First-principles data

Task: estimate the GGA-PBE result for ScZnInO4 (R3m).
Answer: E_f -2.2 eV/atom

Q: What does SevenNet-0 (machine-learned potential) give for Ag2IBr (P4/mmm)?
A: The E_f is -0.1 eV/atom.

Q: What does MACE-MPA-0 (machine-learned potential) give for Ag2AuSn (Pm)?
A: The E_f is -0.1 eV/atom.

Q: What does optB88-vdW give for TiMo (R-3m)?
A: The E_f is 0.1 eV/atom.

Q: What does GGA-PBE give for CsReS4 (I41/amd)?
A: The E_f is -0.6 eV/atom.

Q: What does LDA give for TiNi2Sb (P6_3/mmc) (remark: doubtful: it includes the strain energy of another functional's geometry)?
A: The E_f is -0.5 eV/atom.

Q: What does SevenNet-0 (machine-learned potential) give for LiCuSi (P-62m)?
A: The E_f is -0.1 eV/atom.

Q: What does SevenNet-l3i5+D3(BJ) (machine-learned potential) give for MgZnSe2 (P3m1)?
A: The E_f is -0.9 eV/atom.

Q: What does GGA-PBEsol give for AgGaS2 (Amm2)?
A: The E_f is -0.4 eV/atom.
In the lab, AgGaS2 (I-42d) shows a formation enthalpy of -302.8 kJ/mol (298 K, EMF).

Task: estimate the LAK result for NaLaHf2O6 (P4/mmm) (remark: doubtful: it includes the strain energy of another functional's geometry).
Answer: E_f -3.6 eV/atom

Task: estimate the PBE+D3(BJ) result for TiSnSe3Te (P3m1).
Answer: E_f -0.6 eV/atom

Task: estimate the SCAN result for CePt2Si2 (P4/nmm) (remark: doubtful: it includes the strain energy of another functional's geometry).
Answer: E_f -1.3 eV/atom

Q: What does GGA-PBEsol give for In3BP4 (P-43m)?
A: The E_f is -0.1 eV/atom.

Q: What does PET-MAD-S 1.6 (machine-learned potential) give for HfMo4CN4 (Imm2)?
A: The E_f is -0.6 eV/atom.

Q: What does SevenNet-0 (machine-learned potential) give for Nb2SiS (Imm2)?
A: The E_f is -0.7 eV/atom.

Q: What does r²SCAN give for MgHgZn2S4 (P3m1) (ordered, space group P3m1, 30% unlike pairs)?
A: The E_f is -0.9 eV/atom.

Task: estimate the LDA result for TaSbO5 (Amm2) (remark: doubtful: it includes the strain energy of another functional's geometry).
Answer: E_f -2.4 eV/atom

Q: What does optB88-vdW give for Zr3AlN (Cmcm) (remark: doubtful: it includes the strain energy of another functional's geometry)?
A: The E_f is -1.2 eV/atom.

Q: What does GGA-PBEsol give for Na6SbBi (P-6m2) (remark: doubtful: it includes the strain energy of another functional's geometry)?
A: The E_f is -0.4 eV/atom.

Task: estimate the LDA result for Hg5S4Se (R3m) (remark: doubtful: it includes the strain energy of another functional's geometry).
Answer: E_f -0.3 eV/atom

Task: estimate the r²SCAN result for Hf3SiO4 (Imm2) (remark: doubtful: it includes the strain energy of another functional's geometry).
Answer: E_f -2.2 eV/atom

Task: estimate the LDA result for PbCuTe2 (P4/mmm).
Answer: E_f 0.2 eV/atom

Q: What does r2SCAN+rVV10 give for Pb4HgSnS6 (P-3m1)?
A: The E_f is -0.6 eV/atom.

Q: What does GGA-PBE give for Pr3Mn9Ga2Ge3 (Pm)?
A: The E_f is 0.0 eV/atom.